Crystal, Symmetry, Functional, Result
Cl5 Rb1 Ti1, #44, r²SCAN+rVV10, atomic volume 34.7 A^3/atom
Br3 Cs2 F2 Rb3, #139, r²SCAN+rVV10 shifted to the HSE06 gap, n∞ 1.56; ion-clamped dielectric constant 2.44; index of refraction at 589 nm 1.58; optical birefringence (λ → ∞) 0.004; optical anisotropy Δn (589 nm) 0.005; Abbe coefficient 40
Ga1 In1 La2 Se5, #36, r²SCAN+rVV10, mh* along c 0.66 m_e; hole effective mass along a 1.2 m_e; mh* (∥ b) 3.2 m_e
Au1 Ba6 N1 Pt2, #146, r²SCAN, nitrogen electric field gradient (Vzz) -0.36 ×10²¹ V/m²; EFG asymmetry parameter η at the N site 0.00; magnitude of CQ(N) 0.180 MHz; highest N NQR frequency 0.135 MHz